* hydroxylated monoclinic HfO2(-111), with 2.3 terminal OH and 2.3 bridging OH per nm², surface Hf atom (bonded to 6 O, and to N of the adsorbate; 1.8 Å below the adsorbate-free surface's top heavy atom) beside the adsorbed product of the step O-Hf(NMe2)3* → O-HfH(NMe2)2* + MeN=CH2 (earlier: Hf(NMe2)4 binds at O-H and loses NMe2 as HNMe2), coverage 0.76 per nm²: PBEsol ΔSCF on r²SCAN+rVV10 geometries (remark: its lab check passed, but had no case like this; the product may have lower forms; less sure for a transition metal in a compound) hafnium 4f7/2 core-electron binding energy shift (ΔCEBE) from the same level in the substrate -0.03 eV
* InP:Te (F-43m, [Te] = 1.2×10²¹ cm⁻³, 6.25% of the P sublattice), periodic array of neutral dopants, at the undoped r2SCAN+rVV10 lattice, no spin-orbit coupling: HSE06 on r²SCAN geometries (remark: not checked against measurements) change in VBM energy due to doping, with the host atom cores as reference -0.065 eV, spectral weight retained by the valence band edge 99 %, Te contribution to the valence band maximum 6.2 %, conduction-band shift ΔEc relative to the undoped crystal, aligned at the host cores -0.066 eV, conduction-band-edge spectral weight after doping 93 %, percentage contribution of tellurium to the conduction band minimum (CBM) 1.3 %
* first intermediate in the aqueous cleavage of the Si-O bond of Si(OH)3-OSiH3 (a cluster model of SiO2) by water, 3 further explicit waters, in pure water, associative path; at this point: adduct: B3LYP-D4/C-PCM Si–O distance to the leaving group 1.696 Å
* the aqueous cleavage of the Si-O bond of Si(NH2)2(OH)-OSiH3 (a cluster model of silicon oxynitride) by F⁻, 3 further explicit waters, etchant at 1 mol/L, associative path: LC-ωPBE-D3(BJ)/SMD//B3LYP-D4 (remark: this method missed its lab check; the change with temperature is unreliable) per-bond log10 TST rate (rate in s⁻¹) for 1 M etchant at T = 80 °C -0.3
* the gas-phase reaction BiH2(NCO) → BiH2 + NCO: PBE0-D3(BJ) R(Bi-N_LG) in the reactant, LG = leaving group 2.141 Å, total bond order to the leaving ligand (Wiberg-Mayer analysis) 0.71, relaxed force constant of the dissociating bond 210 N/m, Bader charge of the leaving ligand in the reactant -0.62 e, ΔE_elec for dissociation into unrelaxed fragments 300 kJ/mol
* electron-induced loss of a singly charged bromine cation from gas-phase RuBr4 leaving neutral RuBr3 and 2 free electrons: PBE0-D3(BJ)//ωB97X-D3(BJ) (remark: not checked against measurements) thermodynamic threshold energy at 0 K 13.81 eV
* isolated Cr adatom on clean Ta-terminated θ-TaN(0001): rev-vdW-DF2 (remark: the same calculation in r2SCAN+rVV10 missed its lab check on barriers) activation energy for adatom hopping along the easiest direction 0.119 eV
* unsupported 8-cation-layer (101) slab cleaved from ferroelectric o-ZrO2 (Pca21), polar axis c, with 1 × (F⁻ added on the positive face and O replaced by F on the negative face) per 37 Å² cell: r²SCAN+rVV10 (remark: not checked against measurements) mean Bader charge of the cations in cation layer 1 from the face the polarization points toward 2.63 e, mean Bader charge of the cations in cation layer 2 from the face the polarization points toward 2.67 e, mean Bader charge of the cations in cation layer 3 from the face the polarization points toward 2.68 e, mean Bader charge of the cations in cation layer 4 from the face the polarization points toward 2.68 e, mean Bader charge of the cations in cation layer 5 from the face the polarization points toward 2.68 e, mean Bader charge of the cations in cation layer 6 from the face the polarization points toward 2.68 e
* NiSi [Pnma]: r2SCAN meta-GGA bulk density of states at the Fermi energy 0.248 states/(eV atom)
* pseudomorphic Re on Cu(110): r²SCAN+rVV10 (remark: this method missed its lab check on wetting) ΔEf (ML 1) per atom vs. unstrained bulk metal, negative for wetting 2.16 eV, ΔE per atom for adding monolayer 2 from unstrained bulk metal -0.14 eV, ΔE per atom for adding monolayer 3 from unstrained bulk metal 0.88 eV, Δγ for the first monolayer, bulk-metal reference 3.85 J m⁻², binding energy per atom of the first monolayer relative to free atoms (positive = bound) 5.80 eV, energy per atom for the first ML to go subsurface, under the outermost substrate layer -0.90 eV
* fragmentation of an isolated FeF(CO)3 molecule into FeF(CO)2⁻ and CO upon electron attachment: B2GP-PLYP-D3(BJ)//ωB97X-D3(BJ) (remark: not checked against measurements; a ground state's spin is unsure; spin-contaminated) thermodynamic threshold energy at 0 K -0.69 eV
* loss of one H atom from adsorbed NH3 to the Rh(111) surface, leaving NH2* and H*, at a NH precoverage of 6.0 per nm², 1.01 nm² cell: rev-vdW-DF2 (remark: this method missed its lab check on clean surfaces' barriers) forward activation barrier from the adsorbed reactant 1.22 eV, activation energy of the reverse reaction from the separately adsorbed products 0.97 eV, transition-state energy relative to the gas-phase reactant 0.53 eV, difference in gas-referenced transition-state energy between the covered and clean surfaces (covered − clean) 0.30 eV
* ZB InAs, zinc substitutional on indium, charge -1, no free-carrier scattering, 1e20 defects/cm³: HSE06 (partly with r²SCAN force constants) + T-matrix and Boltzmann transport (remark: the same calculation in r2SCAN missed its lab check on dopants that give free carriers; the defect's scattering is probably a little low; the change in the bonds probably reaches beyond the atoms calculated) phonon thermal conductivity kph at 300 K for a Casimir length of 20 nm 3.26 W m⁻¹ K⁻¹, phonon thermal conductivity kph at 300 K for a Casimir length of 100 nm 7.29 W m⁻¹ K⁻¹, phonon thermal conductivity kph at 300 K for a Casimir length of 1000 nm 15.3 W m⁻¹ K⁻¹
* gaseous NbF4(NHMe)⁻, doublet, anion of: tetrafluoro(methylamido)niobium: ωB97X-D3(BJ) shortest central atom–ligand distance d(Nb–F) 1.919 Å, largest Nb–F separation between centre and ligand 1.999 Å, interatomic distance d(Nb-N) 1.973 Å, smallest angle subtended at niobium by two bonded fluorine atoms 90 degrees, maximum F–Nb–F valence angle 179 degrees, smallest ∠(F–Nb–N) 87 degrees
* methylated a-SiO2 representing SiOCH, with surface densities of 2.8 nm⁻² for Si-CH3 and 1.4 nm⁻² for OH, reaction O-[C4H12NSi]* + MoCl5 → O-MoCl4* + [C4H12NSi]Cl at a full inhibitor layer of bis(dimethylamino)dimethylsilane (bound by SiMe2(NMe2)2 + H* → SiC4H12N* + C2H7N; 0.7 per nm²), 1.45 nm² cell: rev-vdW-DF2//r²SCAN+rVV10 (remark: not checked against measurements; one patch of a glass that a learned potential made; the adsorbed precursor is ionized, so this holds only at about one per cell; the slab may have a lower form) barrier height measured from the adsorbed state 2.76 eV
* the reaction Ta((CH3)3CN)(N(CH3)2)2* → Ta(N(CH3)2)2* + (CH3)3CN* on Al-terminated Al3Ta(110): harmonic transition-state theory on optB88-vdW//rev-vdW-DF2 (remark: the same calculation in rev-vdW-DF2 missed its lab check on barriers; the saddle has no imaginary mode on a rigid slab) log10 of the forward rate constant in s⁻¹ at 200 °C -0.8, log10 of the forward rate constant in s⁻¹ at 300 °C 1.5, log10 of the forward rate constant in s⁻¹ at 400 °C 3.0, common logarithm of the rate constant of the back reaction in s⁻¹ per site, at 300 °C and unit coverages 3.8
* bare Cu(111) surface, reaction Hf(NO3)4 → HfN4O12* (with its ring open) at a full inhibitor layer of butanethiol (bound by BuSH → C4H9S* + ½ H2; 6.1 per nm²), less one molecule per cell,, 1.48 nm² cell, gas at 10 Pa: transition-state theory on r²SCAN+rVV10 (remark: not checked against measurements; from a constrained structure, not a true saddle; the inhibitors move aside, over an unknown barrier; the top may be a constrained point on the way into the layer; with estimated vibrations) log10 of the back-reaction rate constant in s⁻¹ at 250 °C -5.5, log10 of the reaction probability at 250 °C -12.1
* electron-impact ion-pair formation from gas-phase MoHCl giving MoH⁺ and Cl⁻: ωB97M-V//ωB97X-D3(BJ) (remark: not checked against measurements) thermodynamic threshold energy at 0 K 7.86 eV
* anatase TiO2 [I41/amd], interstitial Mn: r²SCAN with HSE06 band edges (remark: a lower state may be missing; such peaks were too low in GaN) PL band maximum ħω_max for radiative capture of a CBM electron in charge state +4 0.84 eV
* zinc-blende AlAs [F-43m], gold substitutional on aluminum: G₀W₀@r²SCAN + r²SCAN relaxation energies (remark: spin-orbit coupling matters here, and is left out; less sure for a partly filled d or f shell; not converged with the cell's size; not checked against measurements) transition level ε(2−/−) measured from the VBM 1.54 eV
* the gas-phase ion-pair formation e⁻ + ZrH2Cl → ZrH2⁺ + Cl⁻ + e⁻: ωB97M-V//ωB97X-D3(BJ) (remark: not checked against measurements; a structure keeps a stray imaginary mode) thermodynamic threshold energy at 0 K 8.64 eV
* zinc-blende BP [F-43m], nitrogen interstitial defect, charge +1: HSE06 hybrid DFT (remark: from a small supercell, whose images affect the defect strongly) distance between N and its nearest B neighbour 1.40 Å, k_stretch(N–B) for the nearest B 32.9 eV/Å², separation between the nitrogen atom and each of its 2 nearest phosphorus atoms 1.69 Å, k_stretch(N–P) for the 2 nearest P atoms 16.9 eV/Å²
* cubic Y2O3 [Ia-3], chlorine substitutional on oxygen, in its lowest form at each charge: DD-r²SCAN (remark: not checked against measurements) transition level ε(−/0) measured from the VBM 5.92 eV, pressure coefficient of the energy separation from the VBM up to the (0/-1) level 17 meV/GPa, pressure coefficient of the depth of the (0/-1) charge transition level below the conduction band edge 12 meV/GPa
* CuAu-I ordered InGaAs2, silver interstitial defect, an ordered alloy, in the lowest form on its migration path: r2SCAN meta-GGA (remark: a rival form or path lies close; not checked against measurements) Ω_rel for q = +1 with EF at the valence-band maximum 16.4 Å^3, V_rel (q = +1, EF = CBM) 31.8 Å^3